formula & symmetry & case & method & remark & result \\
\hline
orthorhombic indium gallium aluminum phosphide In2Ga4AlP7 & Imm2 & - & DFT-LDA & doubtful: it includes the strain energy of another functional's geometry & ΔHf -0.38 eV atom⁻¹ \\
Hf2SnSSe5 & Cm & +2% uniaxial strain along [010] & PET-OMat-S+D3(BJ) (machine-learned potential) & - & lowest Γ-point phonon frequency excluding acoustic modes (imaginary reported as negative) 42.51 cm-1 \\
monoclinic Ga4AlSb2As3 & Cm & - & DFT (PBEsol) & - & speed of sound (longitudinal, polycrystalline) 4.633 km/s; polycrystalline transverse sound velocity 2.674 km/s; ΘD (elastic) 302.6 K \\
cubic V-Mn-Ga compound VMnGa2 & F-43m & same cell size and shape as VMnAl2 & r2SCAN meta-GGA & doubtful & mean nearest-neighbour (NN) spacing 2.545 Å; mean bond length between the Ga site and its 8 nearest neighbours 2.545 Å \\